{"formula": "Ga6Al2N5P3", "sg": "No. 6", "case": "neutral gallium vacancy (VGa) (site 4 of 6), 32-atom cell", "xc": "HSE06", "calculated largest energy gap near the Fermi level [eV]": 0.350, "calculated energy separation between the highest filled and lowest empty states [eV]": 0.000}
{"formula": "La2Pd6B", "sg": "No. 166", "xc": "SevenNet-0 (machine-learned potential)", "remark": "doubtful: it relaxed to a cell whose proportions differ from the given one's by over 8%", "aggregate compressional wave velocity V_P [km s⁻¹]": 4.128, "v_t (polycrystal) [km s⁻¹]": 1.558, "Debye temperature (elastic) [K]": 202.3}
{"formula": "TaMo3W2Al2", "sg": "No. 107", "xc": "OFR2", "calculated band gap [eV]": 0.00}
{"formula": "HgSbTeI", "sg": "No. 8", "case": "(010)-oriented surface, 4.2 Å film", "xc": "rVV10", "remark": "doubtful: it includes the strain energy of another functional's geometry", "surface energy σ [J m⁻²]": 0.32}
{"formula": "In2VO5", "sg": "No. 63", "case": "(001)-oriented surface, 5.1 Å film", "xc": "r2SCAN", "mean distance to the closest neighbouring atom [Å]": 1.896, "vertical distance between the film's topmost and bottommost nuclei [Å]": 3.332, "closest atom–atom distance [Å]": 1.722}
{"formula": "Ca2LaTaN4", "sg": "No. 31", "xc": "DD-r²SCANH", "calculated largest energy gap near the Fermi level [eV]": 3.707, "calculated energy separation between the highest filled and lowest empty states [eV]": 3.707}
{"formula": "Au2N4TeSe", "sg": "No. 1", "xc": "r²SCAN+rVV10", "hole effective mass (harmonic mean over directions) [mₑ]": 1.620}
{"formula": "BaPt4Si4", "sg": "No. 87", "case": "(001)-oriented surface, 9.2 Å film", "xc": "r2SCAN", "DOS within ~0.2 eV of E_F [states/eV per atom]": 0.343}
{"formula": "Al2NP", "sg": "No. 156", "case": "tin replacing phosphorus (SnP) (site 2 of 2), 1 in 8", "xc": "r2SCAN", "remark": "doubtful: the moment doesn't fit the electron count, so bands are partly filled on this k-mesh", "net spin magnetisation per cell [μ_B]": 0.556, "largest on-site spin moment [μ_B]": 0.024}
{"formula": "Ba5Ca", "sg": "No. 189", "xc": "r2SCAN", "DOS within ~0.4 eV of E_F [states/eV per atom]": 1.667, "elastic modulus C11 [GPa]": 11.68, "elastic modulus C12 [GPa]": 11.29, "elastic modulus C13 [GPa]": 1.49, "elastic modulus C33 [GPa]": 21.99, "elastic modulus C44 [GPa]": 3.61}
{"formula": "AuCoS2", "sg": "No. 194", "case": "(11-20)-oriented surface, 6.6 Å film", "xc": "r2SCAN", "E_vac − E_CBM [eV]": 5.27}
{"formula": "CsCl-type FeAl", "case": "ruthenium replacing iron (RuFe), 1 in 16", "xc": "r2SCAN", "remark": "doubtful: the cells may differ in a second way, such as a distortion that only some of them made, so their differences needn't come from the stated change", "average of the 8 shortest interatomic distances from the doping site [Å]": 2.553}
{"formula": "Ca3Zn", "sg": "Pnma", "case": "(010) surface, 14.9 Å film", "xc": "r²SCAN+rVV10", "DOS within ~0.2 eV of E_F [states/eV per atom]": 1.020}
{"formula": "La4RuIr", "sg": "No. 65", "case": "(100)-oriented surface, 18.8 Å film", "xc": "r2SCAN", "surface energy σ [J m⁻²]": 0.72}
{"formula": "MgAg2TiSe4", "sg": "No. 82", "case": "(100)-oriented surface, 11.8 Å film", "xc": "MACE-MPA-0 (machine-learned potential)", "surface energy σ [J m⁻²]": 0.26}
{"formula": "HfZrSe3Te", "sg": "No. 12", "case": "2D form, 3 layers", "xc": "HSE06+D3", "VBM depth below vacuum [eV]": 5.58}